Simulation summary

Compound  System  Theory  Remark  Result
amorphous SiO2 with 4.1 × 10¹⁴ Si-CH3 groups/cm²  etch step (*O)3Si(CH3) + HF(g) → (*O)2SiF(CH3) + *OH (HF breaking the Si-O back bond), at the Si that starts bonded to O at 1.61, O at 1.64, O at 1.66 and C at 1.84 Å, whose 1.66 Å bond breaks, 1.45 nm² cell  r2SCAN+rVV10  may include the release of crowding strain; one patch of a glass that a learned potential made; one site of one small amorphous model; charges from the smooth valence density  total Bader charge of the gas-derived atoms in the adsorbed product state -0.17 e
β-Si3N4(0001) with 6.0 × 10¹⁴ NH2/cm² and 6.0 × 10¹⁴ NH/cm²  etch step (*N)2(*NH)HfF + HF(g) → (*N)2HfF2···*NH2 (HF adding across the Hf-N back bond (to *NH); Hf in place of the reacting Si atom; the site also has a dative bond to *NH), 1.50 nm² cell  r2SCAN+rVV10  charges from the smooth valence density  total Bader charge of the gas-derived atoms at the transition state -0.04 e; total Bader charge of the gas-derived atoms in the adsorbed product state -0.27 e